AgUO2(AsO4) (space group P-1) | r²SCAN | NN As–O separation 1.68 angstrom | NN U–O separation 1.80 angstrom | NN Ag–O separation 2.32 angstrom
Ta2Fe3Ga (space group P63/mmc) | r²SCAN | E_f -0.21 eV per atom
ordered IrSn0.5Si0.5 (space group Pmmn) | r²SCAN | ε2 at 3 eV excluding the intraband (Drude) term 11 | ε2 at 5 eV excluding the intraband (Drude) term 11
Rb2BiSbO4 (space group C2) | r²SCAN | electron effective mass along the b axis 0.63 m_0 | me* (9° from [100]) 0.72 m_0 | effective mass of electrons at an angle of 9° to the normal of the ab plane 1.9 m_0
SrScIn2 (space group P4/mmm) | r²SCAN | resistivity × MFP, worst axis 21.5 ×10⁻¹⁶ Ω m²
Ni4GeSb (space group Cmcm) | r²SCAN | mean net atomic charge of Ni from Bader analysis -0.12 e | mean net atomic charge of Ge from Bader analysis 0.17 e | mean net atomic charge of Sb from Bader analysis 0.30 e
RhCuZnGa (space group Pmmm) | r²SCAN | atomic volume 13.1 Å³ per atom
Rb2CuVCl6 (space group P-3m1) | r2SCAN+U+rVV10 | density-of-states mass of conduction electrons 0.79 m_0 | effective conduction band density of states (300 K) 1.8e+19 per cm³ | separation between the lowest conduction band and the next one of the same spin 1.94 eV | energy distance to the bottom of the conduction band of opposite spin 1.47 eV | effective mass of a hole (m*h) 14 m_0 | valence-band density-of-states effective mass 13 m_0
Rb2HfS3 (space group Cmcm) | r2SCAN+rVV10 | number of electrons in occupied 4p states per Rb atom 6.0 | barycentre of the filled part of the Rb 4p band referenced to the valence band edge Ev -10.37 eV | number of electrons in occupied 5d states per Hf atom 2.7 | number of electrons in occupied 3p states per S atom 4.9 | barycentre of the filled part of the S 3p band referenced to the valence band edge Ev -1.67 eV
LaAsP (space group P21/c) | r²SCAN | mean net atomic charge of La from Bader analysis 1.66 e | mean net atomic charge of As from Bader analysis -0.53 e | mean net atomic charge of P from Bader analysis -1.13 e
RhH2F6 (space group C2/c) | r2SCAN+rVV10 | E_f -1.62 eV per atom
Ti6ZnAs2 (space group P-62m) | r²SCAN | number of electrons in occupied 4p states per As atom 3.9 | mean energy of the filled arsenic 4p states measured from the Fermi level -4.04 eV